formula & symmetry & method & remark & formation energy per atom [eV/atom] \\
\hline
C18H10Cl2O2S2 & P-1 & MACE-MPA-0+D3(BJ) (machine-learned potential) & - & -0.23 \\
TiCaP2O8 & C2/m, #12 & r2SCAN meta-GGA & - & -2.97 \\
Ca$_{4}$HgTe$_{4}$S & Immm & DFT (PBEsol) & - & -1.34 \\
Fe$_{2}$Co & I4/mmm & AM05 & doubtful: it includes the strain energy of another functional's geometry & -0.02 \\
Ga$_{2}$Al$_{4}$P$_{3}$As$_{3}$ & Cm & N12 & doubtful: it includes the strain energy of another functional's geometry & -0.40 \\
MgMnH$_{6}$ & P312 & RPA@r2SCAN & not the ground state; doubtful: it includes the strain energy of another functional's geometry & 0.18 \\
ZrCr4Co & P4/mmm & DFT (PBEsol) & doubtful & 0.19 \\
LuCuSSe & C2/m & AM05 & doubtful: it includes the strain energy of another functional's geometry & -1.23 \\